I4/mmm Na4OI2(001) on I41/amd ZrSiO4(110) / r2SCAN+rVV10 with HSE06 band edges / valence band offset ΔEv (positive if lower in ZrSiO4) 3.57 eV / conduction band offset ΔEc (positive if lower in ZrSiO4) 0.808 eV
I-42d CuInS2(110) on F-43m ZnSe(110) / r2SCAN+rVV10 with HSE06 band edges / valence band offset ΔEv (positive if lower in ZnSe) 0.365 eV / conduction band offset ΔEc (positive if lower in ZnSe) -0.788 eV
cubic KBr(100) deposited on cubic Si(111) / r2SCAN+rVV10 with HSE06 band edges / valence band offset ΔEv (positive if lower in Si) -3.02 eV / conduction band offset ΔEc (positive if lower in Si) 1.38 eV
orthorhombic GeAsSe(001) deposited on triclinic HfZrO4(001) [baddeleyite (001)] / r2SCAN+rVV10 with HSE06 band edges / valence band offset ΔEv (positive if lower in HfZrO4) 1.41 eV / conduction band offset ΔEc (positive if lower in HfZrO4) -1.68 eV
zinc-blende AlSb(110) deposited on tetragonal Ba2CaWO6(112) / r2SCAN+rVV10 with HSE06 band edges / valence band offset ΔEv (positive if lower in Ba2CaWO6) 3.42 eV / conduction band offset ΔEc (positive if lower in Ba2CaWO6) 0.728 eV
hexagonal Si3N4(0001) deposited on fluorite CaF2(111) / r2SCAN+rVV10 with HSE06 band edges / valence band offset ΔEv (positive if lower in CaF2) 4.98 eV / conduction band offset ΔEc (positive if lower in CaF2) 1.28 eV
orthorhombic KAuO2(010) deposited on orthorhombic Zn2SnO4(001) [spinel (100)] / r2SCAN+rVV10 with HSE06 band edges / valence band offset ΔEv (positive if lower in Zn2SnO4) -1.29 eV / conduction band offset ΔEc (positive if lower in Zn2SnO4) -1.20 eV
tetragonal Ba2ZnN2(001) deposited on cubic BaSnO3(100), fit 2 / r2SCAN+rVV10 with HSE06 band edges / valence band offset ΔEv (positive if lower in BaSnO3) 2.39 eV / conduction band offset ΔEc (positive if lower in BaSnO3) 0.988 eV